First-principles data

Calculations on A15 Cr3Si (-3.6% biaxial strain in the (111) plane, other dimensions held) with LAK yield an electronic density of states near the Fermi level (within about 0.2 eV) of 0.597 states/eV per atom, a strain energy of 64.96 meV/atom and a mean biaxial stress (tension positive) of -26.75 GPa.

Calculations on Ta2Nb3C2N3 in Amm2 (+2% biaxial strain in the (001) plane, other dimensions held) with RPBE yield an electronic density of states near the Fermi level (within about 0.2 eV) of 0.525 states/eV per atom.

Calculations on MnFe2Ni2 in P4/mmm, No. 123 (-0.75% uniaxial strain along [001]) with DFT-PBE (remark: doubtful) yield an electronic density of states near the Fermi level (within about 0.2 eV) of 1.028 states/eV per atom, a DOS spin polarization near E_F of 11.68 %, a maximum spin magnetic moment on a single atom of 2.628 Bohr magnetons, a strain energy of 0.373 meV/atom and an applied uniaxial stress (σ > 0 for tension) of -1.288 GPa.

With DFT (LDA), we obtain for Zr2TiC in P6_3/mmc, No. 194 (+0.8% biaxial strain in the (0001) plane) an electronic density of states near the Fermi level (within about 0.2 eV) of 0.639 states/eV per atom.

With DFT-PBE, we obtain for LaNi2P2 in I4/mmm, No. 139 an electronic density of states near the Fermi level (within about 0.2 eV) of 0.389 states/eV per atom, an isotropically averaged Drude plasma energy of 3.924 eV, a Drude plasma frequency for light polarized in the basal plane of 3.732 eV, an unscreened plasma frequency along c of 4.283 eV, a ρ × λ (directional average) of 15.57 10⁻¹⁶ Ω m² and a resistivity–mean free path product in the basal plane of 17.36 10⁻¹⁶ Ω m².

Calculations on TiW in Cmmm, No. 65 with DFT-PBE yield an electronic density of states near the Fermi level (within about 0.2 eV) of 1.409 states/eV per atom and an avg. Fermi velocity v_F of 3.986 10⁵ m/s.

Calculations on CoNi3Ge4 in Pm (-3.6% biaxial strain in the (001) plane, other dimensions held) with DFT-PBE yield an electronic density of states near the Fermi level (within about 0.2 eV) of 0.291 states/eV per atom.

With DFT-PBEsol, we obtain for Cu3In4 in I4/mmm an electronic density of states near the Fermi level (within about 0.2 eV) of 0.364 states/eV per atom.